Calculated properties

formula; space group; theory; remark; hole mass (harmonic mean over directions) [m_e]
monoclinic Hf3Pt2Se10; C2/m; r2SCAN+D3(BJ); -; 0.595
monoclinic ZrTeS4; P2/m; rVV10; doubtful; 0.215